First-principles data

Calculations on AgPbOBr (space group P4/nmm) (at 2 GPa) with HSE06 yield a theoretical band gap E_g of 1.33 eV.